NH<sub>2</sub>/NH-terminated a-Si<sub>3</sub>N<sub>4</sub> (4.3 NH<sub>2</sub> nm⁻², 4.3 NH nm⁻²), etch step (*N)3Si(NH2) + HF(g) + H2O(g) → (*N)2SiF(NH2) + *NH + H2O(g) (HF breaking the Si-N back bond, with H2O as the proton's relay), reacting Si initially has N nearest neighbors at 1.73, 1.73, 1.79 and 1.79 Å and loses its bond to the one at 1.79 Å, 1.16 nm² cell by rev-vdW-DF2//r2SCAN+rVV10 (remark: r2SCAN+rVV10 missed its lab check on barriers; a higher saddle may lie on the way; a lower path may exist; its edge-sharing tetrahedra may be unusually reactive; one patch of a glass that a learned potential made; one site of one small amorphous model; the product has a lower form; the surface is metastable, as it has a lower form) => reverse barrier (from the adsorbed products) 0.51 eV
a-HfO<sub>2</sub> (6.7 OH/nm²), Cl atom (bonded to Si, and to Hf of the surface; one of 2 alike) of intact adsorbed SiMe2Cl2, coverage 0.84 × 10¹⁴ cm⁻² by r2SCAN on r2SCAN+rVV10 geometries (remark: one small patch, and a learned potential made the glass; at best metastable, as a reacted form is lower; a bond of the surface opens) => Bader charge of Cl (ground state) -0.77 e, Bader charge of Cl (with the core hole, counting its charge) -0.02 e, adsorbate's gain of Bader electrons with the core hole (which overstates the charge transfer) 0.14, range of the initial-state Cl 2p3/2 shifts over the like atoms (highest less lowest) 0.16 eV
Hf in place of one Si atom 2.3 Å below the Mo/Si-terminated tetragonal MoSi2(110) surface by BEEF-vdW on rescaled rev-vdW-DF2 geometries (remark: the same calculation in rev-vdW-DF2 missed its lab check on pure metals) => substitution energy (Hf taken from solid Hf, Si returned to solid Si) 1.44 eV, segregation energy (from the like site 4.5 Å deep, negative if this site is favored) -0.19 eV
Cr-doped wurtzite GaN with Cr on 25% of cation sites, fully relaxed Ga<sub>36</sub>Cr<sub>12</sub>N<sub>48</sub> supercell, one special quasi-random structure by hybrid DFT (HSE06) (remark: this method missed its lab check; an electronic state is unsure) => theoretical band gap (counting any defect levels) 1.07 eV
Al1 N1, vacancy–sulfur defect pair (V<sub>N</sub>–S<sub>N</sub>), charge -2, atom: Al with 2 N at 2.07 to 2.11 Å, 1 S at 2.34 Å and 3 Al at 2.38 to 2.66 Å, 1.4 Å from the defect by DFT (r2SCAN) (remark: leaves out electrons in basins with no nucleus) => Bader charge of Al (ground state) 1.93 e, change in the Bader charge of Al (from the perfect crystal) -0.47 e
Si-Si bond oxidation by H<sub>2</sub>O<sub>2</sub> in water (silicon cluster model Si(SiH<sub>3</sub>)F<sub>2</sub>-SiH<sub>3</sub>), with 1 more explicit water and 1 M etchant, oxidation over multiple steps by LC-ωPBE-D3(BJ)/SMD//B3LYP-D4 (remark: this method missed its lab check; the change with temperature is unreliable) => log10 of the Eyring rate per bond in s⁻¹ (80 °C, 1 mol/L of etchant) -3.9
amorphous Ga-Zn mixed oxide with a molar Ga-to-Zn ratio of 1:5, Zn atom (bonded to 4 O and 1 H; to 4 O without the defect; 2.02 Å from the defect) at interstitial H (charge -1; as H on metal; nearest metals Zn at 1.5 Å, Zn at 2.0 Å, Zn at 2.7 Å, Zn at 2.8 Å and Zn at 3.0 Å) by DFT (r2SCAN) (remark: such values missed their lab check; a learned potential made the glass; usually not the lowest form at this charge; the sign means little, as η is near 1) => quadrupole coupling C_Q of ⁶⁷Zn 9.1 MHz, field-gradient asymmetry η 0.94
In<sub>2</sub>O<sub>3</sub> (cubic, Ia-3) with a substitutional Mo content of 4.8×10²⁰/cm³ (1.56% of In lattice sites), neutral dopants periodically arranged on sites of symmetry -3 with 6-fold oxygen coordination, undoped lattice constants from r2SCAN, SOC omitted by LAK on r2SCAN geometries (remark: not checked against measurements; another form is close in energy, and other methods may prefer it; dopant states pin the Fermi level, so the carrier count is an estimate) => shift on doping of the lowest level into which the conduction band edge splits (majority spin) 0.011 eV, spectral weight of the lowest level into which the conduction band edge splits (majority spin) 89 %, shift on doping of the second-lowest level into which the conduction band edge splits (majority spin) 0.244 eV, spectral weight of the second-lowest level into which the conduction band edge splits (majority spin) 10 %
the gas-phase ligand exchange WBr5 + AlCl3 → WBr4Cl + AlBrCl2 by collision-limit rate theory on ωB97M-V//ωB97X-D3(BJ) (remark: not checked against measurements; no saddle was found, and the real rate may be far lower; strong spin-orbit coupling is left out) => log10 of an upper bound on the reaction probability per collision (100 °C, high-pressure limit) -0.1, log10 of an upper bound on the reaction probability per collision (200 °C, high-pressure limit) -0.1, log10 of an upper bound on the reaction probability per collision (300 °C, high-pressure limit) -0.1, log10 of an upper bound on the reaction probability per collision (400 °C, high-pressure limit) -0.1
O1 Zn1, vacancy–silver defect pair (V<sub>Zn</sub>–Ag<sub>Zn</sub>), net magnetization 1 μB (q = 0), 0 μB (q = -1) by HISS (remark: a lower electronic state was found; such values missed their lab check) => vertical emission energy if radiative (electron capture at charge 0) 1.13 eV, vertical photoionization energy (electron release from charge -1) 3.15 eV, vertical emission energy if radiative (hole capture at charge -1) 0.31 eV, vertical photoionization energy (hole release from charge 0) 2.33 eV
otherwise H-terminated Si(111), band of the scissor of BH2 bonded to Si (one mode per cell) at the reacting site after the step BH3(g) → BH2* + H* (at two neighbouring top atoms (bare Si and bare Si)), cell area 1.2 nm² by rev-vdW-DF2 (remark: the product may have lower forms) => harmonic wavenumber 1104 cm-1
surface reaction BH<sub>2</sub>OC(CH<sub>3</sub>)(CHC(CH<sub>3</sub>)(O))_ads → acac_ads + BH<sub>2</sub>_ads on Mo(111), acac: acetylacetonate by r2SCAN+rVV10//rev-vdW-DF2 (remark: the same calculation in rev-vdW-DF2 missed its lab check; a lower, chelated state may have been missed) => activation barrier from the adsorbed reactant 0.33 eV
m-Hf<sub>0.5</sub>Zr<sub>0.5</sub>O<sub>2</sub> (111) slab in vacuum (P21/c, 6 cation layers), Hf and Zr in alternate planes, bare, doped with 1 Ge for Hf per 49 Å² cell, dopants in the second cation layer by LDA on r2SCAN+rVV10 geometries (remark: not checked against measurements) => solution energy (taking up rutile GeO2 and giving off monoclinic HfO2) 0.709 eV per Ge, change on doping in the vacuum-level step (face near the dopants minus far face) 0.12 eV
solid In2(C4H7O3)2(Me)4 (C4H7O3 has SMILES COC(=O)C(C)[O-]), molecular crystal, space group P21 by PBE0-D4//rev-vdW-DF2 (remark: the same calculation in rev-vdW-DF2 missed its lab check on differences between like compounds; melting and decomposition are ignored; this method overstates metal-organics' vapor pressures, on average over tenfold) => log10 of the vapor pressure in Pa (25 °C) -0.6, log10 of the vapor pressure in Pa (50 °C) 1.0, log10 of the vapor pressure in Pa (100 °C) 3.6, log10 of the vapor pressure in Pa (150 °C) 5.5, sublimation temperature at a vapor pressure of 1 Torr 343 K
SnS-type PbSnTe<sub>2</sub> monolayer, SnTe side up and PbTe side down, initialized with a polar distortion and relaxed by DFT (r2SCAN) (remark: not checked against measurements) => effective charge of a metal atom over its polar displacement 5.9 e
RuO4 adsorbed on Ru/Si-terminated CsCl-type RuSi(110) precovered with 16.5 Ru per nm², surface cell area 0.97 nm² by rev-vdW-DF2 (remark: the surface itself rearranges; it may split as it lands) => shortest bond from adsorbate Ru to surface Ru 2.48 Å, shortest bond from adsorbate O to surface Ru 1.82 Å, longest Ru-O bond length within the adsorbate 2.14 Å
reaction SiH4* → SiH3* + H* on Si-terminated MnP-type RhSi(011) (axes b < a < c) precovered with 4.4 PF3 per nm², surface cell area 1.58 nm² by rev-vdW-DF2 (remark: not checked against measurements; an adsorbed state may be short-lived; it may split as it lands) => reaction energy (each species adsorbed separately) -0.44 eV
La-doped HfO<sub>2</sub>/SiO<sub>2</sub>/Si(001), Si atom (bonded to 1 B at 2.08 Å and 3 Si at 2.38 to 2.46 Å; bonded to the added B; 1.6 Å into the Si from the Si/SiO2 interface at the channel's lower face) at a Si dangling bond (backed by two Si and one O) with B in place of the Si (charge 0; 1.0 Å into the Si from the Si/SiO2 interface at the channel's lower face) in a stack by r2SCAN ΔSCF on HSE06 geometries (remark: atoms' shifts narrowly missed their lab check; one small model of the interface; the frozen core made Si's shifts 12% too large in test molecules) => core-level Si 2p binding-energy shift (relative to the mean line inside the Si without the defect) 0.01 eV
zinc-blende GaP (F-43m), Si on Ga's site next to a vacancy of P, charge -1, spin 1/2, about C1 symmetry, nucleus: Ga with 4 P at 2.36 to 2.37 Å, 3.99 Å from the atom with the most spin by DD-PBE0 on HSE06 geometries (remark: a lower, rearranged state exists) => net spin on the atom (in its Voronoi cell) 0.025 electrons
SiH<sub>2</sub>Cl<sub>2</sub> adsorbed on the Si-terminated NbSi<sub>2</sub>(10-12) surface pre-covered by 9.1 Cl nm⁻², surface cell area 1.53 nm² by rev-vdW-DF2 (remark: this method missed its lab check on clean surfaces; the surface itself rearranges; the layer rearranges into a lower form than its reference; an adsorbed state may be short-lived; it may split as it lands; the layer has a lower arrangement that the search missed; the search may have missed a lower arrangement of the layer; may include a further rebuilding of the surface; it binds differently on the clean surface) => change in adsorption energy from the clean surface (positive if weaker) 0.58 eV
the reaction MoOI3* → MoI3* + O* on Si-terminated Mo5Si3(110) by rev-vdW-DF2 (remark: this method puts whole depositions too far uphill) => reaction energy (each species adsorbed separately) -1.33 eV
antiferrodistortive SrTiO<sub>3</sub>, silver-on-titanium substitution, charge +1, atom: Ag with 6 O at 1.98 Å, part of the defect by DFT (r2SCAN) (remark: metastable, as the same atoms form a lower defect) => Bader charge of Ag (ground state) 1.50 e
a-InGaZnO (In:Ga:Zn = 1:3:2), O atom (bonded to 1 In, 1 Ga and 2 Zn; 3.27 Å from the defect) at an O vacancy holding two H (charge 0; as two H on metals; the missing O was bonded to 1 Ga and 3 Zn; nearest metals Zn at 1.7 Å, Zn at 2.0 Å, Ga at 2.3 Å, Zn at 2.9 Å and Ga at 3.2 Å) by HSE06 on r2SCAN geometries (remark: such values missed their lab check; a learned potential made the glass) => quadrupole coupling C_Q of ¹⁷O 3.18 MHz
near-interface trivalent silicon (two Si back bonds, one O back bond), HfO<sub>2</sub> on Si(001), 0.4 Å into the Si from interface 1, the upper (001) face of Si against HfO2, total charge -1, reaction: Si-H + H in a bond of the channel → bare Si + H2 by hybrid DFT (HSE06) (remark: one path at one site in one model; the bonds that change differ from those named; this method missed its lab check) => forward barrier 1.14 eV, reverse barrier 0.59 eV, reaction energy (final less initial state) 0.54 eV
NiSi (Pnma), Bi on Si's site, rich limits set by the pure elements or spontaneous vacancies, ignoring other compounds by PBEsol on r2SCAN geometries (remark: not checked against measurements) => solution energy (Ni-rich, Bi from bulk Bi) 1.76 eV, solution energy (Si-rich, Bi from bulk Bi) 2.94 eV
wurtzite BeO, beryllium monovacancy, net magnetization 2 μB (q = 0), 1 μB (q = -1) by DFT (r2SCAN) (remark: such values missed their lab check) => relaxation energy (charge 0, from the geometry of charge -1) 0.61 eV, Huang Rhys factor (charge 0, from the geometry of charge -1) 5.4, effective phonon energy (charge 0, along the 0/-1 configuration coordinate) 90 meV, relaxation energy (charge -1, from the geometry of charge 0) 0.66 eV, Huang Rhys factor (charge -1, from the geometry of charge 0) 5.7, effective phonon energy (charge -1, along the 0/-1 configuration coordinate) 98 meV
aqueous reaction Si(NHSiH<sub>3</sub>)<sub>2</sub>(NH<sub>2</sub>)-NH<sub>2</sub> + HF + H<sub>3</sub>PO<sub>4</sub> (Si–N cleavage, silicon nitride cluster model), microsolvated by 3 additional H2O, c(preassociated etchant) = 1 mol/L, competing associative path, not the lowest path found by LC-ωPBE-D3(BJ)/SMD//B3LYP-D4 (remark: this method missed its lab check; ωB97M-V's Si-N barriers are far below those from measured etch rates) => Gibbs energy barrier at 25 °C (largest rise from the reactants or any minimum reached first) 48.0 kJ/mol
cubic Dy<sub>2</sub>O<sub>3</sub>, strontium-on-dysprosium substitution, substitutional 8a site bonded to 6 O, mean bond length at the site 2.28 Å, atoms exchanged with the pure elemental phases by hybrid DFT (HSE06) (remark: the guest's 4f shell is frozen; not checked against measurements) => formation energy with Fermi level in mid gap 3.08 eV, most stable charge with Fermi level in mid gap -1 e, formation energy with Fermi level at valence band top (charge +1) 4.26 eV, formation energy with Fermi level at valence band top (charge -1) 5.81 eV
cubic Cd1 Mg3 Te4 (P-43m), tin-on-tellurium substitution, chemically ordered alloy by DD-RSH-CAM (remark: spin-orbit coupling matters here, and is left out) => transition level above valence band (-1/-2) 2.75 eV, transition level below conduction band (-1/-2) 0.60 eV
interstitial H near SiO<sub>2</sub> on polar Al<sub>0.25</sub>Ga<sub>0.75</sub>N faces, a-SiO<sub>2</sub>, 1.0 Å from interface 1 on metal-polar Al<sub>0.25</sub>Ga<sub>0.75</sub>N(0001), 1 O neighbours for q = +1, 1 Ga neighbours for q = -1 by TASK (remark: one site in one model; the same calculation in HSE06 missed its lab check) => transition level above valence band of Al0.25Ga0.75N (+1/-1) 2.19 eV
H<sub>2</sub>O<sub>2</sub> on Rh(111) with 6.0 preadsorbed Cl atoms per nm², surface cell area 1.01 nm² by rev-vdW-DF2 (remark: an adsorbed state may be short-lived) => net Bader charge on the adsorbate 0.03 e, work function change on adsorption -0.18 eV, highest harmonic wavenumber of the adsorbate 3497 cm-1
a-InGaZnO (In:Ga:Zn = 3:2:1), O atom (bonded to 2 In, 1 Ga and 1 Zn at 1.83 to 2.20 Å), pristine, quenched model 4 by DFT (r2SCAN) (remark: such values missed their lab check; a learned potential made the glass) => quadrupole coupling C_Q of ¹⁷O -2.78 MHz, field-gradient asymmetry η 0.07